First-principles data

Formula & Case & Method & Remark & d_TS(H–C), reacting atoms [angstrom] & Shorter of the two reacting Hf-O distances at the TS [angstrom] & Reacting Hf-O distance at the transition state (longer of two) [angstrom] & d_TS(O–H), reacting atoms [angstrom] & Reacting Hf-C distance at the transition state, shortest of 5 [angstrom] & Reacting hafnium–carbon distance at the transition state, longest of 5 [angstrom] \\
\hline
amorphous HfO2 surface with an OH density of 6.7 nm⁻² & reaction O-H* + HfCp(OMe)3 → O-Hf(OMe)3* + CpH (HfCp(OMe)3 = (cyclopentadienyl)trimethoxohafnium) at a full inhibitor layer of aniline (bound by aniline + OH* → C6H6N* + H2O; 4.2 per nm²), less one molecule per cell,, 1.19 nm² supercell & r²SCAN+rVV10 & one patch of a glass that a learned potential made & 1.30 & 2.06 & 2.08 & 1.38 & 2.67 & 3.38 \\